{"compound": "amorphous indium gallium oxide with an atomic In:Ga ratio of 3:1", "system": "O atom (neighbours In at 2.11 Å (which has 5 O), In at 2.17 Å (5 O), In at 2.28 Å (5 O), In at 2.33 Å (5 O); 2.75 Å from the defect) at an O vacancy (charge +1; the missing O was bonded to 4 In; nearest metals In at 2.0 Å, In at 2.2 Å, In at 2.3 Å, In at 3.0 Å and Ga at 3.2 Å)", "method": "LAK on r2SCAN geometries", "remark": "a learned potential made the glass; it may ionize in a larger cell; this form is never the stable one in HSE06", "net s spin on the atom (in its PAW sphere) [electrons]": 0.008, "net p spin on the atom (in its PAW sphere) [electrons]": 0.051}
{"compound": "a-InGaZnO (In:Ga:Zn = 1:2:1)", "system": "O atom (neighbours Ga at 1.84 Å (which has 3 O), Zn at 1.91 Å (4 O), Zn at 1.92 Å (4 O); 3.19 Å from the defect) at an O vacancy (charge +1; the missing O was bonded to 1 In and 2 Ga; nearest metals Ga at 1.7 Å, In at 2.7 Å, Ga at 2.9 Å, Ga at 3.0 Å and Zn at 3.1 Å)", "method": "LAK on r2SCAN geometries", "remark": "a learned potential made the glass; this form is never the stable one in HSE06", "net s spin on the atom (in its PAW sphere) [electrons]": 0.005, "net p spin on the atom (in its PAW sphere) [electrons]": 0.052}
{"compound": "amorphous indium gallium oxide with an atomic In:Ga ratio of 1:2", "system": "In atom (neighbours O at 2.12, 2.14, 2.15 and 2.31 Å; nearest metal Ga at 3.00 Å; 2.0 Å from the defect) with the most spin in its sphere at an O vacancy (charge +1; the missing O was bonded to 1 In and 3 Ga; nearest metals In at 2.0 Å, Ga at 2.1 Å, Ga at 2.2 Å, Ga at 2.4 Å and Ga at 3.1 Å)", "method": "DFT-r2SCAN", "remark": "a learned potential made the glass; this form is never the stable one in HSE06", "net s spin on the atom (in its PAW sphere) [electrons]": 0.152, "net p spin on the atom (in its PAW sphere) [electrons]": 0.062, "net d spin on the atom (in its PAW sphere) [electrons]": 0.005}
{"compound": "a-InGaZnO (In:Ga:Zn = 2:1:2)", "system": "In atom (neighbours O at 2.10, 2.12, 2.12, 2.23, 2.28 and 2.46 Å; nearest metal Ga at 2.93 Å; 5.3 Å from the defect) at an O vacancy (charge +1; the missing O was bonded to 2 In and 1 Ga; nearest metals In at 1.7 Å, In at 2.1 Å, Ga at 2.1 Å, Ga at 3.2 Å and Zn at 3.4 Å)", "method": "DFT-r2SCAN", "remark": "a learned potential made the glass; it may ionize in a larger cell; this form is never the stable one in HSE06", "net s spin on the atom (in its PAW sphere) [electrons]": 0.003, "net p spin on the atom (in its PAW sphere) [electrons]": 0.001, "net d spin on the atom (in its PAW sphere) [electrons]": 0.001}
{"compound": "a-InGaZnO (In:Ga:Zn = 2:1:3)", "system": "In atom (neighbours O at 2.08, 2.09, 2.18, 2.20 and 2.31 Å; H at 2.02 Å; nearest metal Zn at 3.00 Å; 2.02 Å from the defect) at interstitial H (charge 0; as H on metal; nearest metals Zn at 1.7 Å, In at 2.0 Å, Zn at 2.8 Å, Zn at 2.9 Å and Zn at 3.0 Å)", "method": "HSE06 on r2SCAN geometries", "remark": "a learned potential made the glass; the structure isn't a minimum in HSE06; this form is never the stable one in HSE06", "net s spin on the atom (in its PAW sphere) [electrons]": -0.005, "net p spin on the atom (in its PAW sphere) [electrons]": 0.006, "net d spin on the atom (in its PAW sphere) [electrons]": 0.021}
{"compound": "low-density a-InGaZnO₄ model with ρ = 5.24 g·cm⁻³", "system": "Zn atom (neighbours O at 1.89 and 1.95 Å; nearest metal Ga at 3.13 Å; 1.92 Å from the defect) with the most spin in its sphere at an O vacancy (charge +1; the missing O was bonded to 2 In and 1 Zn; nearest metals Zn at 1.9 Å, In at 2.3 Å, In at 2.5 Å, Ga at 3.1 Å and Ga at 3.8 Å)", "method": "DFT-r2SCAN", "remark": "a learned potential made the glass; this form is never the stable one in HSE06", "net s spin on the atom (in its PAW sphere) [electrons]": 0.122, "net p spin on the atom (in its PAW sphere) [electrons]": 0.065, "net d spin on the atom (in its PAW sphere) [electrons]": -0.005}
{"compound": "amorphous In₂O₃", "system": "In atom (neighbours O at 2.07, 2.14, 2.24, 2.24, 2.26 and 2.33 Å; nearest metal In at 3.20 Å; 5.22 Å from the defect) at an O vacancy (charge +1; the missing O was bonded to 3 In; nearest metals In at 2.0 Å, In at 2.1 Å, In at 2.5 Å, In at 3.4 Å and In at 3.7 Å)", "method": "DFT-r2SCAN", "remark": "a learned potential made the glass; this form is never the stable one in HSE06", "net s spin on the atom (in its PAW sphere) [electrons]": 0.002, "net p spin on the atom (in its PAW sphere) [electrons]": 0.001, "net d spin on the atom (in its PAW sphere) [electrons]": 0.001}
{"compound": "amorphous gallium zinc oxide with an atomic Ga:Zn ratio of 1:1", "system": "H atom (neighbours Ga at 1.59 Å (which has 4 O), Zn at 1.91 Å (3 O); nearest O at 2.83 and 2.83 Å) at an O vacancy holding one H (charge 0; as H on metal; the missing O was bonded to 2 Ga and 1 Zn; nearest metals Ga at 1.9 Å, Ga at 1.9 Å, Zn at 2.0 Å, Ga at 3.6 Å and Ga at 3.6 Å)", "method": "HSE06 on r2SCAN geometries", "remark": "a learned potential made the glass; it may ionize in a larger cell; this form is never the stable one in HSE06", "net s spin on the atom (in its PAW sphere) [electrons]": 0.011}
{"compound": "amorphous Ga₂O₃", "system": "O atom (neighbours Ga at 1.82 Å (which has 4 O), Ga at 1.83 Å (4 O); H at 2.03 Å; 2.03 Å from the defect) with the most spin in its sphere at interstitial H (charge 0; as H on metal; nearest metals Ga at 1.8 Å, Ga at 2.2 Å, Ga at 2.6 Å, Ga at 2.8 Å and Ga at 3.4 Å)", "method": "DFT-r2SCAN", "remark": "a learned potential made the glass; this form is never the stable one in HSE06", "net s spin on the atom (in its PAW sphere) [electrons]": 0.006, "net p spin on the atom (in its PAW sphere) [electrons]": 0.321}
{"compound": "amorphous Ga-Zn oxide (Ga:Zn = 2:1)", "system": "Ga atom (neighbours O at 1.86, 1.86, 1.89 and 1.94 Å; nearest metal Ga at 3.09 Å; 4.28 Å from the defect) at an O vacancy (charge +1; the missing O was bonded to 2 Ga and 2 Zn; nearest metals Ga at 1.8 Å, Ga at 2.0 Å, Zn at 2.5 Å, Zn at 2.5 Å and Zn at 2.8 Å)", "method": "DFT-r2SCAN", "remark": "a learned potential made the glass; this form is never the stable one in HSE06", "net s spin on the atom (in its PAW sphere) [electrons]": 0.021, "net p spin on the atom (in its PAW sphere) [electrons]": 0.012, "net d spin on the atom (in its PAW sphere) [electrons]": 0.001}
{"compound": "a-InGaZnO (In:Ga:Zn = 1:3:6)", "system": "O atom (neighbours Zn at 1.90 Å (which has 3 O), Zn at 1.93 Å (3 O), Zn at 1.99 Å (4 O), Zn at 2.08 Å (4 O); H at 2.29 Å; 1.85 Å from the defect) at an O vacancy holding one H (charge 0; as H on metal; the missing O was bonded to 1 Ga and 3 Zn; nearest metals Zn at 1.6 Å, Zn at 1.7 Å, Zn at 1.8 Å, Zn at 3.5 Å and Zn at 3.5 Å)", "method": "DFT-r2SCAN", "remark": "a learned potential made the glass; this form is never the stable one in HSE06", "net s spin on the atom (in its PAW sphere) [electrons]": 0.005, "net p spin on the atom (in its PAW sphere) [electrons]": 0.105}
{"compound": "a-InGaZnO (In:Ga:Zn = 1:1:2)", "system": "In atom (neighbours O at 2.13, 2.16, 2.18 and 2.24 Å; nearest metal Zn at 3.23 Å; 1.96 Å from the defect) with the most spin in its sphere at an O vacancy (charge +1; the missing O was bonded to 2 In and 2 Zn; nearest metals Zn at 1.9 Å, In at 2.0 Å, In at 2.5 Å, Zn at 3.0 Å and Ga at 3.4 Å)", "method": "LAK on r2SCAN geometries", "remark": "a learned potential made the glass; this form is never the stable one in HSE06", "net s spin on the atom (in its PAW sphere) [electrons]": 0.106, "net p spin on the atom (in its PAW sphere) [electrons]": 0.083, "net d spin on the atom (in its PAW sphere) [electrons]": 0.006}
{"compound": "amorphous indium zinc oxide with an atomic In:Zn ratio of 1:3", "system": "Zn atom (neighbours O at 1.92, 1.97 and 2.00 Å; nearest metal Zn at 2.49 Å; 2.06 Å from the defect) with the most spin in its sphere at an O vacancy (charge +1; the missing O was bonded to 1 In and 3 Zn; nearest metals Zn at 1.6 Å, In at 2.1 Å, Zn at 2.1 Å, Zn at 2.5 Å and Zn at 3.1 Å)", "method": "DFT-r2SCAN", "remark": "a learned potential made the glass; it may ionize in a larger cell; this form is never the stable one in HSE06", "net s spin on the atom (in its PAW sphere) [electrons]": 0.047, "net p spin on the atom (in its PAW sphere) [electrons]": 0.046, "net d spin on the atom (in its PAW sphere) [electrons]": 0.007}
{"compound": "a-InGaZnO (In:Ga:Zn = 1:3:2)", "system": "Zn atom (neighbours O at 1.97, 1.97, 2.01 and 2.10 Å; nearest metal Ga at 3.11 Å; 3.7 Å from the defect) at an O vacancy holding one H (charge 0; as H on metal; the missing O was bonded to 2 Ga and 1 Zn; nearest metals Zn at 1.4 Å, Ga at 1.9 Å, Ga at 2.3 Å, Zn at 3.1 Å and Zn at 3.7 Å)", "method": "DFT-r2SCAN", "remark": "a learned potential made the glass; this form is never the stable one in HSE06", "net s spin on the atom (in its PAW sphere) [electrons]": 0.003, "net p spin on the atom (in its PAW sphere) [electrons]": 0.004, "net d spin on the atom (in its PAW sphere) [electrons]": 0.003}
{"compound": "amorphous gallium zinc oxide with an atomic Ga:Zn ratio of 1:5", "system": "O atom (neighbours Ga at 1.84 Å (which has 3 O), Zn at 1.92 Å (4 O), Zn at 1.96 Å (4 O); 2.9 Å from the defect) at an O vacancy (charge +1; the missing O was bonded to 1 Ga and 2 Zn; nearest metals Ga at 1.8 Å, Zn at 1.9 Å, Zn at 2.6 Å, Zn at 2.8 Å and Zn at 2.9 Å)", "method": "DFT-r2SCAN", "remark": "a learned potential made the glass; this form is never the stable one in HSE06", "net s spin on the atom (in its PAW sphere) [electrons]": 0.005, "net p spin on the atom (in its PAW sphere) [electrons]": 0.059}
{"compound": "a-InGaZnO (In:Ga:Zn = 2:3:1)", "system": "O atom (neighbours Ga at 1.96 Å (which has 4 O), Ga at 2.00 Å (5 O), Zn at 2.01 Å (4 O), In at 2.31 Å (6 O); 2.58 Å from the defect) at interstitial H (charge 0; as H on metal; nearest metals Zn at 1.9 Å, Zn at 1.9 Å, In at 2.8 Å, In at 3.0 Å and Ga at 3.2 Å)", "method": "HSE06 on r2SCAN geometries", "remark": "a learned potential made the glass; this form is never the stable one in HSE06", "net s spin on the atom (in its PAW sphere) [electrons]": 0.004, "net p spin on the atom (in its PAW sphere) [electrons]": 0.073}
{"compound": "amorphous indium zinc oxide with an atomic In:Zn ratio of 5:1", "system": "Zn atom (neighbours O at 1.98, 1.99, 2.09, 2.10 and 2.11 Å; nearest metal Zn at 2.86 Å; 4.25 Å from the defect) at an O vacancy holding two H (charge +1; as two H on metals; the missing O was bonded to 3 In; nearest metals In at 2.1 Å, In at 2.1 Å, In at 2.2 Å, Zn at 3.3 Å and Zn at 3.4 Å)", "method": "HSE06 on r2SCAN geometries", "remark": "a learned potential made the glass; the structure isn't a minimum in HSE06; this form is never the stable one in HSE06", "net s spin on the atom (in its PAW sphere) [electrons]": -0.004, "net p spin on the atom (in its PAW sphere) [electrons]": 0.001, "net d spin on the atom (in its PAW sphere) [electrons]": 0.016}
{"compound": "amorphous gallium zinc oxide with an atomic Ga:Zn ratio of 5:1", "system": "Zn atom (neighbours O at 1.96, 1.96, 2.00 and 2.12 Å; H at 1.93 Å; nearest metal Ga at 2.83 Å; 1.93 Å from the defect) at interstitial H (charge 0; as H on metal; nearest metals Zn at 1.9 Å, Ga at 2.2 Å, Ga at 2.8 Å, Ga at 2.9 Å and Ga at 3.0 Å)", "method": "LAK on r2SCAN geometries", "remark": "a learned potential made the glass; this form is never the stable one in HSE06", "net s spin on the atom (in its PAW sphere) [electrons]": -0.009, "net p spin on the atom (in its PAW sphere) [electrons]": -0.004, "net d spin on the atom (in its PAW sphere) [electrons]": 0.038}
{"compound": "amorphous gallium zinc oxide with an atomic Ga:Zn ratio of 1:2", "system": "Zn atom (neighbours O at 1.87, 1.89 and 1.97 Å; nearest metal Zn at 2.87 Å; 1.81 Å from the defect) at an O vacancy (charge +1; the missing O was bonded to 1 Ga and 3 Zn; nearest metals Ga at 1.7 Å, Zn at 1.8 Å, Zn at 2.6 Å, Zn at 2.6 Å and Zn at 3.5 Å)", "method": "HSE06 on r2SCAN geometries", "remark": "a learned potential made the glass; this form is never the stable one in HSE06", "net s spin on the atom (in its PAW sphere) [electrons]": 0.012, "net p spin on the atom (in its PAW sphere) [electrons]": 0.028, "net d spin on the atom (in its PAW sphere) [electrons]": 0.017}
{"compound": "amorphous indium zinc oxide with an atomic In:Zn ratio of 1:5", "system": "O atom (neighbours Zn at 1.89 Å (which has 4 O), Zn at 2.03 Å (4 O), Zn at 2.10 Å (5 O), Zn at 2.10 Å (4 O); 2.77 Å from the defect) at interstitial H (charge 0; as H on metal; nearest metals Zn at 1.7 Å, Zn at 1.7 Å, Zn at 2.5 Å, Zn at 2.9 Å and Zn at 3.0 Å)", "method": "DFT-r2SCAN", "remark": "a learned potential made the glass; the structure isn't a minimum in HSE06; this form is never the stable one in HSE06", "net s spin on the atom (in its PAW sphere) [electrons]": 0.004, "net p spin on the atom (in its PAW sphere) [electrons]": 0.138}
{"compound": "amorphous indium gallium oxide with an atomic In:Ga ratio of 2:1", "system": "Ga atom (neighbours O at 1.81, 1.82 and 1.84 Å; nearest metal In at 3.20 Å; 1.93 Å from the defect) with the most spin in its sphere at an O vacancy (charge +1; the missing O was bonded to 2 In and 1 Ga; nearest metals Ga at 1.9 Å, In at 2.0 Å, In at 2.7 Å, In at 3.3 Å and In at 3.5 Å)", "method": "DFT-r2SCAN", "remark": "a learned potential made the glass; it may ionize in a larger cell; this form is never the stable one in HSE06", "net s spin on the atom (in its PAW sphere) [electrons]": 0.061, "net p spin on the atom (in its PAW sphere) [electrons]": 0.081, "net d spin on the atom (in its PAW sphere) [electrons]": 0.009}
{"compound": "amorphous indium gallium oxide with an atomic In:Ga ratio of 1:1", "system": "In atom (neighbours O at 2.10, 2.19, 2.23, 2.27, 2.31, 2.49 and 2.62 Å; nearest metal Ga at 3.13 Å; 4.01 Å from the defect) at an O vacancy (charge +1; the missing O was bonded to 2 In and 1 Ga; nearest metals Ga at 2.0 Å, In at 2.1 Å, In at 2.2 Å, Ga at 3.7 Å and In at 3.7 Å)", "method": "DFT-r2SCAN", "remark": "a learned potential made the glass; this form is never the stable one in HSE06", "net s spin on the atom (in its PAW sphere) [electrons]": 0.003, "net p spin on the atom (in its PAW sphere) [electrons]": 0.000, "net d spin on the atom (in its PAW sphere) [electrons]": 0.000}
{"compound": "a-InGaZnO (In:Ga:Zn = 1:4:1)", "system": "In atom (neighbours O at 2.11, 2.11, 2.17, 2.19, 2.26 and 2.57 Å; nearest metal Ga at 3.29 Å; 5.13 Å from the defect) at an O vacancy (charge +1; the missing O was bonded to 1 Ga and 2 Zn; nearest metals Ga at 1.8 Å, Zn at 2.0 Å, Zn at 2.3 Å, Ga at 3.2 Å and Ga at 3.5 Å)", "method": "DFT-r2SCAN", "remark": "a learned potential made the glass; this form is never the stable one in HSE06", "net s spin on the atom (in its PAW sphere) [electrons]": 0.003, "net p spin on the atom (in its PAW sphere) [electrons]": 0.002, "net d spin on the atom (in its PAW sphere) [electrons]": 0.000}
{"compound": "a-InGaZnO (In:Ga:Zn = 3:2:1)", "system": "O atom (neighbours In at 2.05 Å (which has 5 O), In at 2.11 Å (4 O), In at 2.16 Å (5 O), Zn at 2.42 Å (4 O); 2.49 Å from the defect) at an O vacancy holding one H (charge 0; as H on metal; the missing O was bonded to 1 In, 1 Ga and 1 Zn; nearest metals Zn at 1.9 Å, Ga at 1.9 Å, In at 2.2 Å, Ga at 3.3 Å and Ga at 3.8 Å)", "method": "HSE06 on r2SCAN geometries", "remark": "a learned potential made the glass; this form is never the stable one in HSE06", "net s spin on the atom (in its PAW sphere) [electrons]": 0.007, "net p spin on the atom (in its PAW sphere) [electrons]": 0.066}
{"compound": "amorphous indium zinc oxide with an atomic In:Zn ratio of 1:2", "system": "In atom (neighbours O at 2.07, 2.09, 2.18, 2.21 and 2.28 Å; nearest metal Zn at 3.08 Å; 5.03 Å from the defect) at an O vacancy (charge +1; the missing O was bonded to 3 In and 2 Zn; nearest metals Zn at 1.8 Å, In at 2.2 Å, In at 2.4 Å, Zn at 2.5 Å and In at 2.7 Å)", "method": "LAK on r2SCAN geometries", "remark": "a learned potential made the glass; it may ionize in a larger cell; this form is never the stable one in HSE06", "net s spin on the atom (in its PAW sphere) [electrons]": 0.001, "net p spin on the atom (in its PAW sphere) [electrons]": 0.000, "net d spin on the atom (in its PAW sphere) [electrons]": 0.000}
{"compound": "amorphous indium gallium oxide with an atomic In:Ga ratio of 1:5", "system": "O atom (neighbours Ga at 1.91 Å (which has 4 O), Ga at 1.97 Å (4 O), Ga at 2.10 Å (4 O); 1.66 Å from the defect) at an O vacancy (charge +1; the missing O was bonded to 3 Ga; nearest metals Ga at 1.8 Å, Ga at 1.8 Å, Ga at 2.0 Å, Ga at 3.3 Å and Ga at 3.5 Å)", "method": "DFT-r2SCAN", "remark": "a learned potential made the glass; this form is never the stable one in HSE06", "net s spin on the atom (in its PAW sphere) [electrons]": 0.011, "net p spin on the atom (in its PAW sphere) [electrons]": 0.048}
{"compound": "a-InGaZnO (In:Ga:Zn = 3:1:1)", "system": "H atom (neighbours In at 1.72 Å (which has 4 O), In at 2.18 Å (4 O); nearest O at 2.11 and 2.61 Å) at an O vacancy holding one H (charge 0; as H on metal; the missing O was bonded to 3 In and 1 Ga; nearest metals Ga at 1.6 Å, In at 2.3 Å, In at 2.5 Å, In at 3.6 Å and Ga at 3.8 Å)", "method": "HSE06 on r2SCAN geometries", "remark": "a learned potential made the glass; it may ionize in a larger cell; this form is never the stable one in HSE06", "net s spin on the atom (in its PAW sphere) [electrons]": 0.021}